tetragonal AsSeU (P4/nmm, tetragonal) by PBEsol -> density 10.40 g/cc, mean distance to the closest neighbouring atom 2.828 angstrom, unit cell dimension a 3.918 angstrom, lattice parameter c 8.153 angstrom, ⟨d_NN⟩ (As site, 8-fold coordination) 2.878 angstrom; vs observed: density 9.831 g/cm³ (PbFCl type, X-ray diffraction), a = 3.962, c = 8.422 Å (ZrSiS type)
tetragonal MgO₃Zn₂ (I4̄m2, tetragonal), (110) plane strained biaxially by -1% by r2SCAN -> volume per atom 12 Å^3/atom
tetragonal CCrFe₂Sn (P4/mmm, tetragonal) by LDA (remark: doubtful: it includes the strain energy of another functional's geometry) -> heat of formation 0.1 eV/atom
orthorhombic B₃GaN₄ (Imm2, orthorhombic), under 6 GPa by r2SCAN+D3(BJ) -> electron effective mass 0.43 mₑ